Computed values

When the (110) surface of Ag2GeTe3 (Cmc21) (13.2 Å film) is calculated with HSE06 hybrid DFT, the ionization energy is 5.50 eV.

When a neutral missing fluorine atom (site 6 of 6) in a sheet of Ta2MnF12 (30-atom supercell) is calculated with HSEsol, the ionization energy is 6.50 eV.